DFT results

crystal	symmetry	case	theory	remark	result	observed
Ge2 Ta2 Ti1(100)	#127	13.4 Å thick	r2SCAN+SOC	doubtful: it includes the strain energy of another functional's geometry	surface energy σ 2.5 J/m²	-
SrCuMnTe3	P21/m	(010) surface, 8.3 Å film	optPBE-vdW	-	workfunction 4.5 eV	-
Fe4 Ru1 Zr5	#123	-	HSE06	doubtful: it includes the strain energy of another functional's geometry	enthalpy of formation -0.1 eV per atom	-
Ge1 Si6	#141	point defect Ga$_{\mathrm{Si}}$ (site 1 of 3), 8.33% Ga doping	HSE06	-	calculated largest E$_g$ near the Fermi energy 0.256 eV; calculated gap between the highest occupied and lowest unoccupied levels 0.000 eV	-
F8 Sn2 Zr1	#12	two-dimensional structure, 2 layers thick	HSE06	-	E$_{vac}$ − E$_{CBM}$ 1.8 eV	-
Mn1 Rh1 Sb1(110)	#216	10.6 Å thick	r2SCAN	-	surface energy σ 1.2 J/m²	-
In2PAs	P-6m2	(11-20) surface, 9.7 Å film	PBEsol	-	surface energy σ 0.6 J/m²	-
B1 Ni2(001)	#62	9.3 Å thick	r2SCAN	-	surface energy σ 2.3 J/m²	-
Co1 Fe1 Hf1 Si2(100)	#119	7.5 Å thick	r2SCAN	-	electronic density of states near the Fermi level (within about 0.2 eV) 0.678 states/eV per atom	-
S3 Te1 Zn4	#8	-	N12	-	median optical excitation energy 5.766 eV	-
Ba1 Ca1 Ge2 Rh2	#99	point defect Ge$_{\mathrm{Rh}}^{×}$, 24-atom simulation cell, with respect to the elemental phases	HSE06	doubtful: it includes the strain energy of another functional's geometry	formation enthalpy 2.7 eV	-
I5 Nb1	#14	point defect Zr$_{\mathrm{Nb}}$, 25% Zr doping	HSE06+D3(BJ)	-	calculated largest E$_g$ near the Fermi energy 1.006 eV; calculated gap between the highest occupied and lowest unoccupied levels 0.000 eV	undoped I5 Nb1 (phase not stated): band gap 1.0 eV